## am-InGaZnO4, Ga atom (bonded to 5 O; 3.45 Å from the defect) at an O vacancy holding one H (charge -1; as H on metal; the missing O was bonded to 1 In, 2 Ga and 1 Zn; nearest metals Zn at 1.8 Å, Ga at 2.2 Å, Ga at 2.4 Å, In at 2.5 Å and Ga at 2.9 Å)
r²SCAN results
remark: such values missed their lab check; a learned potential made the glass; it may ionize in a larger cell; metals trap two of the electrons, and in HSE06 such forms are almost never as stable as charge +1; includes a lasting rearrangement of the glass
quadrupole coupling C_Q of ⁷¹Ga: -20.8 MHz
field-gradient asymmetry η: 0.42

## bare tungsten(110), reaction SiMe2(NMe2)2 → SiMe2(NMe2)* + NMe2* (SiMe2(NMe2)2 = bis(dimethylamino)dimethylsilane), slab cell with a surface area of 1.13 nm²
optB88-vdW//r2SCAN+rVV10 results
remark: not checked against measurements
reaction energy (from the separated reactants to the adsorbed products, with the surface annealed): -2.83 eV